When Pd<sub>4</sub>SbTe<sub>7</sub> (space group R3, No. 146) is calculated with vdW-DF-cx, the formation energy per atom is -0.32 eV/atom.

When HF (hydrogen fluoride) (space group Cmc2<sub>1</sub>, No. 36) is calculated with DFT-PBE, the formation energy per atom is -1.58 eV/atom.